First-principles data

At the r2SCAN level, In2AlGaN2Sb2 (Pm, No. 6) shows a mean distance from the N site to its 4 nearest neighbours of 2.162 Å. According to r2SCAN, In2Al2N3Sb (Cm) has a mean distance from the N site to its 4 nearest neighbours of 2.094 Å. According to r2SCAN, SrGeN2O8 (C2/m) has a mean distance from the N site to its 4 nearest neighbours of 1.380 Å. At the r2SCAN level, GaAl5N5As (Cm, No. 8) shows a mean distance from the N site to its 4 nearest neighbours of 1.944 Å. At the HSE06 level, InGa3Al2N6 (Cm, No. 8) shows a mean distance from the N site to its 4 nearest neighbours of 1.967 Å. According to HSE06, InGa3N4 (Pm) has a mean distance from the N site to its 4 nearest neighbours of 2.003 Å. At the r2SCAN level, In2AlP2N (Cm, No. 8) shows a mean distance from the N site to its 4 nearest neighbours of 2.143 Å.